First-principles data

r2SCAN+rVV10 run on short-circuited Rh/o-Hf0.5Zr0.5O2/Rh heterostructure (polar Pca2_1 phase, all layers (111)-oriented), 6 cation planes thick, ordered alloy, fcc Rh strained to fit the film, abrupt single-domain model, polarization counted from cubic fluorite, with 1/2 H added for each outermost cation at its top interface, polarized toward the top interface, at the interface that the polarization points away from (remark: not checked against measurements) finished: area-normalised count of contacts from film hafnium to electrode rhodium = 15.5 per nm², length of the shortest contact between hafnium in the film and rhodium in the electrode = 2.95 Å, ⟨d⟩ of Hf(film)–Rh(electrode) contacts = 3.39 Å